Calculated properties

| Crystal | Symmetry | Theory | Result |
|---|---|---|---|
| tetragonal Li2InAlSe4 | I-4, No. 82 | AMSET without the carriers' screening of phonons (r2SCAN's bands fitted to HSE06's, with spin-orbit coupling) | μ_n at 600 K from AMSET 38 cm²/(V s); AMSET power factor at 600 K and optimal electron doping 2.8 μW/(cm K²); n-type Seebeck coefficient S (10¹⁹ cm⁻³, 600 K, AMSET) -228 μV/K; maximum figure of merit zT under electron doping at 600 K using an assumed lattice thermal conductivity 0.15; AMSET electron mobility along the second-best axis at 600 K 40 cm²/(V s); Fröhlich scattering rate for electrons in the pristine material at 600 K 135.0 per ps |
| tetragonal Be4Te3S | P-4m2, No. 115 | r2SCAN+rVV10 | maximum directional lattice thermal conductivity at room temperature from the Boltzmann transport equation with r2SCAN 35.35 W/(m K) |
| rhombohedral KNa2GdBr6 | R3, No. 146 | r2SCAN+rVV10 | enthalpy of formation -1.95 eV/atom |
| ZnZr8N4 | I4/m | r²SCAN | shear modulus 70 GPa; Young's modulus of elasticity 182 GPa |